Computed values

| Crystal | Space group | System | Functional | Remark | Maximum zone-center phonon frequency (no LO-TO splitting) [cm⁻¹] |
|---|---|---|---|---|---|
| Pb3Hg2ZnS6 | P3m1 | - | PBEsol | without LO-TO splitting | 306 |
| GdSF | P4/nmm, no. 129 | - | SevenNet-l3i5+D3(BJ) (machine-learned potential) | without LO-TO splitting | 357 |
| Ba3PtO4 | I4/mmm | - | r2SCAN | without LO-TO splitting | 625 |
| delafossite YCuO2 | R-3m | - | PBEsol | without LO-TO splitting | 675 |
| fluorite-type PtAl2 | Fm-3m | - | r2SCAN | without LO-TO splitting | 298 |
| Ti-Ir-Pt-Ni compound TiIrPtNi | Pmmm, no. 47 | - | HSE06 | without LO-TO splitting | 243 |
| Ca3AsBrCl2 | P4/mmm, no. 123 | - | GAM | without LO-TO splitting | 226 |
| Ti-Nb-Mn compound TiNb2Mn | Immm, no. 71 | - | PBEsol | without LO-TO splitting | 273 |
| Co3PtN (cobalt platinum nitride) | Pm-3m, no. 221 | -2% biaxial strain in the (001) plane | PBEsol | without LO-TO splitting | 650 |
| Sr-Ca-Au-Zn compound SrCaAu2Zn | Imm2, no. 44 | - | PET-OMat-S (machine-learned potential) | without LO-TO splitting | 158 |
| As4SiS8 | F-43m, no. 216 | - | r²SCAN+D4 | without LO-TO splitting | 477 |
| LiRhF4 (lithium rhodium fluoride) | Cmmm, no. 65 | +2.4% uniaxial strain along [010] | PET-MAD-S 1.6 (machine-learned potential) | without LO-TO splitting | 562 |
| Hg3CdS3Se | R3m, no. 160 | - | PBEsol | without LO-TO splitting | 278 |
| Ta-V-Fe compound Ta2V3Fe | R-3m, no. 166 | - | PET-OMat-S (machine-learned potential) | without LO-TO splitting | 390 |
| Ba3OS2 | P-3m1 | - | PBEsol | without LO-TO splitting | 294 |
| Au2AgTeSe3I | Cm, no. 8 | -1.5% uniaxial strain along [001] | PET-OMAD-S (machine-learned potential) | without LO-TO splitting | 217 |